DFT results

[DFT-r2SCAN] Y2Ni5Si4 in Fmmm: field gradient Vzz (Y) = 4.58 ×10²¹ V/m², field gradient's asymmetry (Y) = 0.13, field gradient Vzz (Si) = 4.10 ×10²¹ V/m², field gradient's asymmetry (Si) = 0.82
[r2SCAN+rVV10] orthorhombic Cu2InTe3 in #44: electrons per atom (filled shells, Cu 3d) = 9.8, band centre from the Fermi level (filled shells, Cu 3d) = -2.45 eV, electrons per atom (filled shells, In 5s) = 1.2, band centre from the Fermi level (filled shells, In 5s) = -6.03 eV, electrons per atom (filled shells, In 5p) = 1.7, electrons per atom (filled shells, Te 5s) = 1.8